Simulation summary

* Si(100)-(2×1):F with F–Si–Si–F dimers, surface Si atom (bonded to 3 Si, and to C of the adsorbate; 1.4 Å below the adsorbate-free surface's top heavy atom) beside reacted AlMe2Cl (split into CH3AlClF (with F from the slab, on F) and CH3 (on Si)), coverage = 0.85/nm2: PBEsol ΔSCF on r²SCAN+rVV10 geometries (remark: its lab check passed, but had no case like this; other products may be lower) Si 2p3/2 core ionization energy (relative to the vacuum level of the surface with no adsorbate, calibrated using one experimental peak) 105.75 eV, silicon 2p3/2 core-electron binding energy shift (ΔCEBE) from the same level in the substrate 0.11 eV
* a-InGaZnO4, O atom (bonded to 2 In and 2 Zn; 2.58 Å from the defect) at interstitial H (charge -1; as H on metal; nearest metals Ga at 1.8 Å, In at 2.0 Å, Zn at 2.3 Å, Ga at 2.9 Å and In at 3.2 Å): r²SCAN (remark: not checked against measurements; a learned potential made the glass; usually not the lowest form at this charge; includes a lasting rearrangement of the glass; without the cell's charged background, about 0.2 eV higher per unit of positive charge; with the core hole its sign may differ) initial-state oxygen 1s core-electron binding energy minus its mean value in the film without defects 0.12 eV, O 1s BE shift (initial state only, same atom, defective minus pristine) -0.38 eV
* wurtzite-type Al0.67Sc0.33N with gallium substituted on 8.33% of the cation sites, film orientation (0001), biaxial strain -1%, one Al28Sc16Ga4N48 SQS, switching path: uniform, via layered hexagonal: r²SCAN+rVV10 (remark: this method missed its lab check; real films switch at far lower fields) Ec (intrinsic, max. path slope, forward) 26.9 MV/cm, intrinsic Ec from the steepest slope of the path (backward) 27.0 MV/cm
* pair of neutral Mg and Ge atoms in vacuum, lowest electronic state found, relative to the separated-atom limit: scalar-relativistic r²SCAN (remark: not checked against measurements) interaction energy at a separation of 0.5 Å 767.6 eV, interaction energy at a separation of 0.6 Å 452.7 eV, interaction energy at a separation of 0.7 Å 269.8 eV, interaction energy at a separation of 0.8 Å 160.3 eV, interaction energy at a separation of 0.9 Å 98.10 eV, interaction energy at a separation of 1 Å 62.59 eV
* B at the Ir(111)/α-Al2O3(0001) coincidence interface with Al-terminated α-Al2O3, 1 solute per 0.77 nm², 3:1 surface unit cell match, twist angle 30°, Al2O3 strain -1.1% and -1.1%: GGA-PBEsol (remark: the same calculation in r2SCAN missed its lab check; an idealized interface, with no sites tried inside the Al2O3; the cell's two interfaces act on each other across the thin layer) Rice-Wang strengthening energy per solute atom (positive = strengthening, negative = embrittling), solute remaining on the Ir surface 0.31 eV
* 3C-silicon carbide in F-43m, No. 216, Br-on-C substitution (Br(C)): DD-RSH-CAM ZPL energy for hole capture by the +2 charge state 1.48 eV, lattice relaxation energy for hole capture by the +2 charge state 0.12 eV, luminescence band maximum for radiative capture of a hole by the defect with charge +2 1.36 eV, FWHM at 300 K of the luminescence from hole capture by a centre of charge +2 0.19 eV
* gaseous CHCl2Br, name: bromodichloromethane: ωB97M-V//ωB97X-D3(BJ) Br 4p AO contribution to the excess-electron MO (fragmented anion) 91 %, C 2p AO contribution to the excess-electron MO (fragmented anion) 5 %, r.m.s. radius of the captured electron's orbital in the anion after dissociation 1.7 Å
* isolated slab with 8 metal-atom layers built from bulk ferroelectric Pca21 ZrO2 in the (011) orientation, c as the polar axis, biaxial strain of -1.5%, no adsorbates, positive and negative faces defined by the unrelaxed slab's polarization: LDA on r²SCAN+rVV10 geometries (remark: not checked against measurements) energy of the equally strained parent crystal relative to the unstrained bulk monoclinic (P21/c) phase 34.3 meV per cation